Computed values

With rev-vdW-DF2, we obtain for SnHgS₂ (tin mercury sulfide) (space group P6̄m2, hexagonal) a ΔHf of -0.2 eV/atom. Calculations on Nb₁₀Cr₃Si (niobium chromium silicide) (space group P6₃/mmc, hexagonal) with GGA-PBE yield a lattice parameter a of 8.196 Å and a c-axis lattice parameter of 8.275 Å. With PET-OMAD-S (machine-learned potential), we obtain for CdSn2SSe2 (space group P3m1) a compression modulus of 60 GPa. Calculations on MoGeSi (space group I4mm, tetragonal) with r²SCAN (remark: without LO-TO splitting) yield a highest phonon wavenumber at q = 0 (without LO–TO splitting) of 364 1/cm. Calculations on Sc2YAlO6 (space group P-6m2) with SevenNet-l3i5 (machine-learned potential) yield an elastic constant C44 of 67.00 GPa. Calculations on Sc₂AlN₃ (scandium aluminum nitride) (space group I4/mmm, tetragonal) with r²SCAN yield a calculated minimum direct energy gap of 0.817 eV. Calculations on CoPdOS (space group R3m, rhombohedral) (+2.4% uniaxial strain along [0001]) with AM05 yield a mean atomic volume of 13 A^3/atom. Calculations on intermetallic Ru₃Ir (space group Pmm2, orthorhombic) with LDA yield a density of states N(E) averaged over approximately EF ± 0.2 eV of 0.856 states/eV per atom. With GGA-PBE, we obtain for ordered Cd₀.₂₅Hg₀.₂₅Zn₀.₅Te (space group Cm, monoclinic) a mean atomic volume of 33 A^3/atom. Calculations on C (space group R-3m) (started as R-3m (form 1)) with rev-vdW-DF2 yield a ρ of 2.217 g/cm^3, an average nearest-neighbor distance of 1.425 Å, a lattice parameter a of 2.468 Å, a c-axis lattice parameter of 20.46 Å and a min. NN distance for C of 1.425 Å. In the lab, C (phase not stated) shows a density of 3.5 g/cm³ (293 K, higher of two allotrope values). With GFN1-xTB (tight binding), we obtain for Ge₄PbC₃ (space group P3m1, trigonal) a mean atomic volume of 17 A^3/atom. Calculations on CuSnO₂ (copper tin oxide) (space group P4mm, tetragonal) (-1.2% biaxial strain in the (001) plane) with r²SCAN+D3(BJ) yield a mean atomic volume of 16 A^3/atom.